## tetragonal TiWO₅ [I4mm], in the SnWO₅ lattice
LDA+U results
remark: doubtful
reciprocal of the direction-averaged inverse hole effective mass: 1.538 m₀